DFT results

At the RPBE//r²SCAN+rVV10 level, the reaction Hf* + F* + SiI4(g) → HfI* + SiFI3(g) at a top Hf atom (originally bonded to 6 F) on amorphous form of HfOF₂ (A = 1.39 nm² per surface cell) (remark: not checked against measurements; one site of one small amorphous model) shows a reaction energy of the ligand's uptake of 0.01 eV.
At the ωB97M-V//r²SCAN+rVV10 level, the reaction Zr(acac)2* + F* + Sn(acac)2(g) → Zr(acac)3* + SnF(acac)(g) at a top Zr atom (originally bonded to 6 F) on amorphous form of ZrF₄ (A = 1.39 nm² per surface cell) (remark: not checked against measurements; a state may be metastable; crowded by its periodic images; one site of one small amorphous model) shows a reaction energy of the ligand's uptake of 0.45 eV.
At the rev-vdW-DF2//r²SCAN+rVV10 level, the reaction HfCl3* + F* + HCl(g) → HfCl4* + HF(g) at a top Hf atom (originally bonded to 6 F) on HfF₄(1̄11) facet (A = 1.78 nm² per surface cell) (remark: not checked against measurements; a state may be metastable) shows a reaction energy of the ligand's uptake of 0.77 eV.
According to r²SCAN+rVV10, the reaction Ni* + Cl* + Hacnac(g) → Ni(acnac)* + HCl(g) (acnac = 4-iminopent-2-en-2-olate) at a top Ni atom (originally bonded to 5 Cl) on NiCl₂(101̄4) facet (A = 1.44 nm² per surface cell) (remark: not checked against measurements) has a reaction energy of the ligand's uptake of 0.00 eV.
According to HSE06-D3(BJ)//r²SCAN+rVV10, the reaction La* + Cl* + Hacnac(g) → La(acnac)* + HCl(g) (acnac = 4-iminopent-2-en-2-olate) at a top La atom (originally bonded to 8 Cl) on LaCl₃(101̄0) facet (A = 1.96 nm² per surface cell) (remark: not checked against measurements) has a reaction energy of the ligand's uptake of 0.03 eV.
According to r²SCAN+rVV10, the reaction Zr* + DME(g) → Zr(DME)* (DME = 1,2-dimethoxyethane) at a top Zr atom (originally bonded to 6 F; already out on the surface, 6.4 Å from its lattice site) on F-covered monoclinic ZrO₂(1̄11), 18.0 F atoms/nm² (1.33 nm² supercell with the surface rebuilt) (remark: not checked against measurements; includes a rearrangement of the surface; the surface has many rebuilt forms, and lower ones may exist; the surface is metastable, as it has a lower form) has a reaction energy of the ligand's uptake of -2.43 eV.
According to HSE06-D3(BJ)//r²SCAN+rVV10, the reaction MnH* + Cl* + H2(g) → MnH2* + HCl(g) at a top Mn atom (originally bonded to 5 Cl) on MnCl₂(101̄4) facet (A = 1.58 nm² per surface cell) (remark: not checked against measurements; a state may be metastable) has a reaction energy of the ligand's uptake of 1.99 eV.
At the rev-vdW-DF2//r²SCAN+rVV10 level, the reaction Zn* + F* + Hdmae(g) → Zn(dmae)* + HF(g) (dmae = 2-dimethylaminoethoxide) at a top Zn atom (originally bonded to 5 F) on ZnF2(110) (1.65 nm² cell) (remark: not checked against measurements) shows a reaction energy of the ligand's uptake of -1.07 eV.
According to r²SCAN+rVV10, the reaction Al(hfac)* + F* + Hhfac(g) → Al(hfac)2* + HF(g) at a top Al atom (originally bonded to 6 F) on sixfold-coordinated site on the α-AlF₃ (011̄2) surface (A = 1.92 nm² per surface cell) (remark: not checked against measurements; a state may be metastable) has a reaction energy of the ligand's uptake of 0.09 eV.
At the HSE06-D3(BJ)//r²SCAN+rVV10 level, the reaction Zn* + Cl* + Htfac(g) → Zn(tfac)* + HCl(g) (tfac = trifluoroacetylacetonate) at a top Zn atom (originally bonded to 4 Cl) on δ-ZnCl₂ cut to expose its (100) plane (A = 1.82 nm² per surface cell) (remark: not checked against measurements) shows a reaction energy of the ligand's uptake of 0.56 eV.
According to HSE06-D3(BJ)//r²SCAN+rVV10, the reaction YH* + F* + H2(g) → YH2* + HF(g) at a top Y atom (originally bonded to 3 O and 3 F) on fluorinated bixbyite Y₂O₃(111) with 3.1 F/nm² (A = 1.94 nm² per surface cell) (remark: not checked against measurements) has a reaction energy of the ligand's uptake of 2.24 eV.
At the r²SCAN+rVV10 level, the reaction GaBr* + F* + SiBr4(g) → GaBr2* + SiFBr3(g) at a top Ga atom (originally bonded to 6 F) on GaF₃ (011̄2) facet at its site of sixfold coordination (A = 2.01 nm² per surface cell) (remark: not checked against measurements; a state may be metastable) shows a reaction energy of the ligand's uptake of -0.56 eV.
At the RPBE//r²SCAN+rVV10 level, the reaction Al(OCH3)2* + F* + CH3OH(g) → Al(OCH3)3* + HF(g) at a top Al atom (originally bonded to 3 N and 3 F) on F-covered AlN(0001) having three F atoms for each four uppermost Al (A = 1.33 nm² per surface cell) (remark: not checked against measurements; a state may be metastable; the polar slab has an unscreened field) shows a reaction energy of the ligand's uptake of 0.52 eV.
At the RPBE//r²SCAN+rVV10 level, the reaction Mg(OCH3)* + F* + Si(CH3)3(OCH3)(g) → Mg(OCH3)2* + SiF(CH3)3(g) at a top Mg atom (originally bonded to 5 F) on MgF₂(110) facet (A = 1.58 nm² per surface cell) (remark: not checked against measurements; a state may be metastable) shows a reaction energy of the ligand's uptake of 0.43 eV.
According to RPBE//r²SCAN+rVV10, the reaction Ga* + Cl* + HCOOH(g) → Ga(HCOO)* + HCl(g) at a top Ga atom (originally bonded to 3 N and 2 Cl) on Cl-covered GaN(0001) having three Cl atoms for each four uppermost Ga (A = 1.05 nm² per surface cell) (remark: not checked against measurements; the polar slab has an unscreened field) has a reaction energy of the ligand's uptake of -0.08 eV.
At the r²SCAN+rVV10 level, the reaction Pb(OCH3)* + F* + CH3OH(g) → Pb(OCH3)2* + HF(g) at a top Pb atom (originally bonded to 7 F) on β-PbF2(111) (1.35 nm² cell) (remark: not checked against measurements; may include a rearrangement of the surface) shows a reaction energy of the ligand's uptake of 0.66 eV.
According to r²SCAN+rVV10, the reaction MgCl2* + N2H4(g) → MgCl2(N2H4)* at a top Mg atom (originally bonded to 5 O) on adsorbate-free MgO(100) (A = 1.41 nm² per surface cell) (remark: not checked against measurements; a state may be metastable) has a reaction energy of the ligand's uptake of -1.16 eV.
At the rev-vdW-DF2//r²SCAN+rVV10 level, the reaction Sn* + PMe3(g) → Sn(PMe3)* at a top Sn atom (originally bonded to 5 O and 1 F) on rutile SnO₂(110) fluorinated to a coverage of 9.3 F atoms/nm² (A = 1.29 nm² per surface cell) (remark: not checked against measurements; a state may be metastable; sensitive to the slab's thickness) shows a reaction energy of the ligand's uptake of -0.39 eV.
At the rev-vdW-DF2//r²SCAN+rVV10 level, the reaction Sc(CH3COO)* + F* + CH3COOH(g) → Sc(CH3COO)2* + HF(g) at a top Sc atom (originally bonded to 5 F) on ScF₃(100) (5-fold-coordinated site) (A = 1.62 nm² per surface cell) (remark: not checked against measurements; a state may be metastable; includes a rearrangement of the surface) shows a reaction energy of the ligand's uptake of -0.04 eV.
At the r²SCAN+rVV10 level, the reaction Sn(C2H5)3* + F* + C2H6(g) → Sn(C2H5)4* + HF(g) at a top Sn atom (originally bonded to 6 F) on SnF4(001) (1.65 nm² cell) (remark: not checked against measurements; a ligand is more a radical than an anion; a state is an ion pair, not a neutral adsorbed molecule; a state may be metastable; its electronic state is in doubt) shows a reaction energy of the ligand's uptake of 2.93 eV.